Crystal  Symmetry  System  Theory  Remark  Result
gadolinium vanadate  P4/nbm  at T = 600 K  DFT (r2SCAN)  -  phonon thermal conductivity along the a axis 3.4 W/mK; b-direction phonon thermal conductivity k_ph 3.4 W/mK; c-axis lattice thermal conductivity 3.9 W/mK
Ac₂(CN₂)S₂  C2/m  at T = 300 K  DFT (r2SCAN)  -  lattice thermal conductivity (k_L) 6.7 W/mK; k_L (no isotope scattering) 6.7 W/mK; lattice thermal conductivity at a crystallite size of 100 nm 4.0 W/mK; phonon thermal diffusivity 4.5 mm²/s; C_V 1.49 MJ/(m³ K); heat-capacity-weighted anharmonic linewidth (% of frequency) 1.7
K₂SrCdSb₂  Pmc2₁  p-type conduction  r2SCAN with spin–orbit coupling  The undoped crystal's own electrons and holes change the coefficient by 10 μV/K or more up to 10¹⁸ per cm³ at 600 K and up to 10¹⁹ at 900 K, and the second set's often at heavier doping and lower temperature too. Those values hang on the gap, and on giving electrons and holes the same relaxation time. r2SCAN usually makes a gap too narrow. HSE06 gives these bands a gap of 0.73 eV  Seebeck coefficient at 300 K and a carrier concentration of 1e+18 cm⁻³ 421 uV/K; Seebeck coefficient at 300 K and a carrier concentration of 1e+19 cm⁻³ 235 uV/K; Seebeck coefficient at 300 K and a carrier concentration of 1e+20 cm⁻³ 98 uV/K; Seebeck coefficient at 300 K and a carrier concentration of 1e+21 cm⁻³ 24 uV/K
orthorhombic potassium calcium fluoride  Pnma  -  DFT (r2SCAN)  -  distance between the nearest calcium and fluorine atoms 2.24 Å; distance between the nearest potassium and fluorine atoms 2.65 Å
ScCoAl₅  P4/mmm  at T = 600 K  DFT (r2SCAN)  -  frequency at which the normalised accumulated lattice thermal conductivity reaches 50% 113 1/cm; frequency at which the normalised accumulated lattice thermal conductivity reaches 90% 250 1/cm
strontium fluoroberyllate  P2₁/c  p-type conduction  HSE06 with spin–orbit coupling  The holes are so heavy that they may hop rather than move in bands, which the calculation assumes  Seebeck coefficient at 600 K and a carrier concentration of 1e+18 cm⁻³ 855 uV/K; Seebeck coefficient at 600 K and a carrier concentration of 1e+19 cm⁻³ 657 uV/K; Seebeck coefficient at 600 K and a carrier concentration of 1e+20 cm⁻³ 459 uV/K; Seebeck coefficient at 600 K and a carrier concentration of 1e+21 cm⁻³ 261 uV/K
BaLaCuSe₃  Cmcm  -  r2SCAN+rVV10 and r2SCAN  -  frequency of the most intense IR-active phonon 141 1/cm; I_IR of the strongest band 327 km/mol; total IR intensity 1200 km/mol; frequency of the highest polar LO mode 222 1/cm
CsCuO  Cmcm  at T = 300 K  r2SCAN+rVV10  -  phonon thermal conductivity along the a axis 1.3 W/mK; b-direction phonon thermal conductivity k_ph 0.80 W/mK; c-axis lattice thermal conductivity 2.5 W/mK
ZnFeF₅·2H₂O  Imma  -  r2SCAN+U  -  Zn RMS displacement per axis at 298 K 0.097 Å; Fe RMS displacement per axis at 298 K 0.082 Å; O RMS displacement per axis at 298 K 0.159 Å; H RMS displacement per axis at 298 K 0.191 Å; F RMS displacement per axis at 298 K 0.122 Å
dysprosium oxysulfide  P-3m1  free carriers (electrons)  r2SCAN with spin–orbit coupling  -  peak relaxation-time-normalized power factor at 300 K 6.6 ×10¹⁰ W/(m K² s); peak relaxation-time-normalized power factor at 600 K 19 ×10¹⁰ W/(m K² s); peak relaxation-time-normalized power factor at 900 K 37 ×10¹⁰ W/(m K² s)
AuAsOS  P2₁  -  DFT (r2SCAN)  -  elastic stiffness constant C44 4.8 GPa; elastic stiffness constant C55 7.7 GPa; elastic stiffness constant C66 8.4 GPa; elastic stiffness constant C15 2.6 GPa; elastic stiffness constant C25 3.8 GPa; elastic stiffness constant C35 9.9 GPa
Y4O(NO3)(OH)9  P21  -  DFT (r2SCAN)  -  average LO phonon energy 57 meV
Mg₂InSbN₄  Pmn2₁  -  DFT (r2SCAN)  signs depend on the cell's orientation  e15 component of the piezoelectric stress tensor 0.40 C/m2; e24 component of the piezoelectric stress tensor 0.36 C/m2; e31 component of the piezoelectric stress tensor 0.52 C/m2; e32 component of the piezoelectric stress tensor 0.60 C/m2; e33 component of the piezoelectric stress tensor -1.24 C/m2
Cu3PSe3S  Cm  holes  r2SCAN with spin–orbit coupling  The undoped crystal's own electrons and holes change the coefficient by 10 μV/K or more up to 10¹⁹ per cm³ at 600 K and up to 10²⁰ at 900 K, and the second set's often at heavier doping and lower temperature too. Those values, of which some even have their sign reversed, hang on the gap, and on giving electrons and holes the same relaxation time. r2SCAN usually makes a gap too narrow. HSE06 gives these bands a gap of 1.10 eV  Seebeck coefficient at 600 K and a carrier concentration of 1e+18 cm⁻³ 202 uV/K; Seebeck coefficient at 600 K and a carrier concentration of 1e+19 cm⁻³ 457 uV/K; Seebeck coefficient at 600 K and a carrier concentration of 1e+20 cm⁻³ 288 uV/K; Seebeck coefficient at 600 K and a carrier concentration of 1e+21 cm⁻³ 142 uV/K
KMg(NH)(NH₂)  Pnma  -  DFT (r2SCAN)  -  rms displacement of K along the a axis at 298 K 0.177 Å; rms vibrational amplitude of K in the b direction at 298 K 0.145 Å; root mean square atomic displacement (K, ∥ c, 298 K) 0.182 Å; rms displacement of Mg along the a axis at 298 K 0.123 Å; rms vibrational amplitude of Mg in the b direction at 298 K 0.099 Å; root mean square atomic displacement (Mg, ∥ c, 298 K) 0.123 Å
rubidium hexafluorouranate(IV)  Cmcm  -  r2SCAN+U  has imaginary modes; without LO-TO splitting  maximum zone-center phonon frequency (no LO-TO splitting) 501 1/cm
tribarium silicate  P-43m  free carriers (electrons)  r2SCAN with spin–orbit coupling  -  peak thermoelectric power factor per relaxation time at 900 K for a thermopower magnitude of 100 μV/K or more 11 ×10¹⁰ W/(m K² s)
Ba₆Fe₈S₁₅  I4/m  -  DFT (r2SCAN)  -  Ba RMS displacement per axis at 298 K 0.116 Å; Fe RMS displacement per axis at 298 K 0.103 Å; S RMS displacement per axis at 298 K 0.110 Å
YSb3O9  P21/m  at 600 K  DFT (r2SCAN)  -  lattice thermal conductivity (k_L) 6.1 W/mK; k_L (no isotope scattering) 6.1 W/mK; lattice thermal conductivity at a crystallite size of 100 nm 4.5 W/mK; phonon thermal diffusivity 2.0 mm²/s; C_V 3.10 MJ/(m³ K); heat-capacity-weighted anharmonic linewidth (% of frequency) 2.6
BaCaMg₂Si₂  P-3m1  at T = 300 K  DFT (r2SCAN)  metallic, and in good metals electrons carry most of the heat; the lattice part leaves out scattering by electrons, so may be too high  lattice thermal conductivity (k_L) 1.8 W/mK; k_L (no isotope scattering) 1.8 W/mK; lattice thermal conductivity at a crystallite size of 100 nm 1.4 W/mK; phonon thermal diffusivity 1.2 mm²/s; C_V 1.47 MJ/(m³ K); heat-capacity-weighted anharmonic linewidth (% of frequency) 5.0
cation-ordered rock salt lithium orthoniobate  -  p-type conduction  r2SCAN with spin–orbit coupling  The holes are so heavy that they may hop rather than move in bands, which the calculation assumes  peak relaxation-time-normalized power factor at 300 K 13 ×10¹⁰ W/(m K² s); peak relaxation-time-normalized power factor at 600 K 16 ×10¹⁰ W/(m K² s); peak relaxation-time-normalized power factor at 900 K 17 ×10¹⁰ W/(m K² s)
AlPSe3S  P1  -  r2SCAN+rVV10 and r2SCAN  signs depend on the cell's orientation  d11 coefficient 2.0 pC/N; d12 coefficient 2.1 pC/N; d13 coefficient -2.1 pC/N; d14 coefficient -0.8 pC/N; d15 coefficient 1.4 pC/N; d16 coefficient 1.0 pC/N
Cu₂ZnSiSeS₃  Cm  -  DFT (r2SCAN)  -  elastic stiffness constant C46 -0.5 GPa
Mn3Pd5  Cmmm  at 300 K  DFT (r2SCAN)  metallic, and in good metals electrons carry most of the heat; the lattice part leaves out scattering by electrons, so may be too high  Wiedemann–Franz estimate of the electron thermal conductivity in PBEsol at 300 K 81 W/mK; lattice thermal conductivity (k_L) 5.3 W/mK; k_L (no isotope scattering) 5.4 W/mK; lattice thermal conductivity at a crystallite size of 100 nm 4.2 W/mK; phonon thermal diffusivity 2.0 mm²/s; C_V 2.66 MJ/(m³ K); heat-capacity-weighted anharmonic linewidth (% of frequency) 1.5
HgZnTe₂  Pmn2₁  -  r2SCAN+rVV10  -  Hg RMS displacement per axis at 0 K 0.049 Å; Zn RMS displacement per axis at 0 K 0.052 Å; Te RMS displacement per axis at 0 K 0.042 Å
half-Heusler ThRhSb  -  free carriers (electrons)  r2SCAN with spin–orbit coupling  The undoped crystal's own electrons and holes change the coefficient by 10 μV/K or more up to 10¹⁹ per cm³ at 900 K, and the second set's often at heavier doping and lower temperature too. Those values hang on the gap, and on giving electrons and holes the same relaxation time. HSE06 gives these bands a gap of 1.15 eV  peak relaxation-time-normalized power factor at 300 K 19 ×10¹⁰ W/(m K² s); peak relaxation-time-normalized power factor at 600 K 49 ×10¹⁰ W/(m K² s); peak relaxation-time-normalized power factor at 900 K 79 ×10¹⁰ W/(m K² s)
AuRhS₂  R-3m  -  DFT (r2SCAN)  -  distance to the convex hull 0.0 meV/atom; crystal binding energy relative to isolated atoms 4.20 eV atom⁻¹; density ρ 7.96 g cm⁻³; DFT+SOC formation energy -0.497 eV atom⁻¹
La₃AuSiS₇  P6₃  -  DFT (r2SCAN)  -  frequency of the most intense IR-active phonon 489 1/cm; I_IR of the strongest band 1062 km/mol; total IR intensity 5521 km/mol; frequency of the highest polar LO mode 554 1/cm
LiAsF₆·H₂O  Imma  -  DFT (r2SCAN)  -  rms displacement of As along the a axis at 298 K 0.111 Å; rms vibrational amplitude of As in the b direction at 298 K 0.103 Å; root mean square atomic displacement (As, ∥ c, 298 K) 0.110 Å; rms displacement of O along the a axis at 298 K 0.124 Å; rms vibrational amplitude of O in the b direction at 298 K 0.130 Å; root mean square atomic displacement (O, ∥ c, 298 K) 0.147 Å
Ga2TiO5  C2/c  -  DFT (r2SCAN)  without LO-TO splitting  maximum zone-center phonon frequency (no LO-TO splitting) 769 1/cm
Cu₂HgSnSe₂S₂  C2  at T = 300 K  DFT (r2SCAN)  -  lattice thermal conductivity (k_L) 1.7 W/mK; k_L (no isotope scattering) 1.7 W/mK; lattice thermal conductivity at a crystallite size of 100 nm 0.94 W/mK; phonon thermal diffusivity 0.98 mm²/s; C_V 1.70 MJ/(m³ K); heat-capacity-weighted anharmonic linewidth (% of frequency) 4.1
Dy₂V₂O₇  Fd-3m  -  r2SCAN+U and HSE06  -  frequency of the highest polar LO mode 733 1/cm